Computed values

Crystal & Symmetry & Method & Shortest distance from V to its first shell of neighbours [Å] & Longest distance from V to its first shell of neighbours [Å] \\
\hline
monoclinic VPtSe₄ & C2/m & PBE+D3(BJ) & 2.506 & 2.509 \\
monoclinic vanadium tin sulfide VSnS$_{4}$ & No. 10 & PBE+D3(BJ) & 2.371 & 2.398 \\